[binary-encounter-Bethe (BEB) theory on G0W0 levels//ωB97X-D3(BJ)] gaseous RuCp(CO), name: carbonyl(cyclopentadienyl)ruthenium (remark: not checked against measurements): total electron impact ionisation cross-section at 8 eV = 0.306 Å², total electron impact ionisation cross-section at 10 eV = 1.43 Å², total electron impact ionisation cross-section at 12 eV = 2.96 Å², total electron impact ionisation cross-section at 15 eV = 5.39 Å², total electron impact ionisation cross-section at 20 eV = 9.97 Å², total electron impact ionisation cross-section at 30 eV = 16.4 Å²
[transition-state theory with Eckart tunneling on ωB97M-V//ωB97X-D3(BJ)] gas-phase ligand metathesis Ta(N(CH3)2)5 + SiH2Cl2 → TaH(N(CH3)2)4 + SiHCl2N(CH3)2 (remark: not checked against measurements; overstated, as the saddle lies below the reactants): log10(k_∞/k_coll) at 100 °C = -9.2, log10(k_∞/k_coll) at 200 °C = -9.0, log10(k_∞/k_coll) at 300 °C = -8.9, log10(k_∞/k_coll) at 400 °C = -8.8
[DFT-HSE06] C on O's site with added F near the interface of amorphous HfO2 on amorphous In2O3, 6.4 Å into the amorphous In2O3 from interface 1 (remark: one site in one model; includes a wider rearrangement of the stack; a lower state of another sort isn't counted; an unsure charge correction; its depth differs with its charge; not checked against measurements): reaction energy of passivation with F2 as the atomic reservoir, E_F at midgap of amorphous In2O3 (negative if exothermic) = -2.28 eV, ΔE_pass for HF → passivated defect + 1/2 H2, E_F at midgap of a-In2O3 (negative = exothermic) = 0.62 eV
[harmonic transition-state theory on r2SCAN+rVV10//rev-vdW-DF2] reaction HI* → H* + I* on Rh(111) precovered with 1.9 (MeCp) per nm², 1.57 nm² cell (remark: the same calculation in rev-vdW-DF2 missed its lab check on clean surfaces' barriers; the saddle is mainly another motion than the bond's breaking; the slab's lower magnetic state isn't used): log10 of the site-normalized backward rate constant in s⁻¹ at unit coverages, 300 °C = -6.4
[rev-vdW-DF2] reaction ZrCpCl3* + SiH3* → ZrCpCl2* + SiH3Cl* on Si-terminated ZrSi2(021) (axes c < a < b) (remark: this method missed its lab check): reaction barrier referenced to the separately adsorbed reactants = 1.08 eV
[HSE06 on r2SCAN geometries] GaAs (space group F-43m), fluorine interstitial at the As-core Lomer edge dislocation, Burgers vector 1/2⟨110⟩, line along ⟨110⟩, glide plane (001), core structure: 5/7 ring, one defect per 16.0 Å of line (remark: the same calculation in r2SCAN missed its lab check in Si; includes the potential of a charged line, which depends on the cell; the crystal between the cell's cores is strongly sheared): binding energy to the dislocation (positive = attractive) at a Fermi level 0.28 eV above the VBM = 1.40 eV, binding energy to the dislocation (positive = attractive) at a Fermi level 0.69 eV above the VBM = 1.40 eV
[DFT-r2SCAN] non-crystalline In–Ga–Zn oxide with [In]:[Ga]:[Zn] = 4:1:1, O atom (bonded to 3 In and 1 Zn; 3.88 Å from the defect) at interstitial H (charge -1; as a hydroxyl; nearest metals In at 2.6 Å, In at 2.7 Å, In at 2.7 Å, In at 3.0 Å and In at 3.1 Å) (remark: such values missed their lab check; a learned potential made the glass; it may ionize in a larger cell; metals trap two of the electrons, and in HSE06 such forms are almost never as stable as charge +1): ¹⁷O C_Q = -2.30 MHz, EFG tensor asymmetry = 0.58
[optB88-vdW//rev-vdW-DF2] CH3C(C)NC on Al/Co-terminated CoAl(110) with 14.3 preadsorbed Al atoms/nm², 0.91 nm² cell (remark: the same calculation in rev-vdW-DF2 missed its lab check on clean surfaces; the program warned about an electronic state): coverage-induced change in adsorption energy from the clean surface (positive if weaker) = 0.45 eV